compound & case & theory & remark & barrier to pass through the sheet from its physisorption well on the upper side [eV] & activation energy Ea from the in-pore minimum to the highest point of the crossing path [eV] \\
\hline
one Cl2 molecule on free-standing monolayer h-BN with a ten-atom hole (two fused rings) whose 8 rim atoms each carry one H & the relaxed defect's two sides differ, and one is called the upper & RPBE-D3(0) on r²SCAN+rVV10 geometries & r2SCAN+rVV10 missed its lab check on the few such cases measured; the molecule can also react with the sheet; partly strain, at r2SCAN+rVV10's lattice constant & 0.20 & 0.104 \\